Simulation summary

Compound & Case & Method & Backward pull on the SiF unit 101.8 fs into the trajectory [eV/Å] & Backward pull on the SiF unit 128.8 fs into the trajectory [eV/Å] \\
\hline
Si(100)-(2×1), with one OH and one H on each dimer, and every OH on the same side of the row, then modified (OH replaced by F: 0.8 per nm²) & recoil ejection of SiF from the surface, kick along the outward normal to the group SiF as a whole, which has 3 Si-Si bonds to the surface and whose Si lies 2.11 Å below the highest atom, 1.18 nm² cell at 0 K, one trajectory after a recoil of 8.701 eV & r²SCAN molecular dynamics & 0.91 & 0.49 \\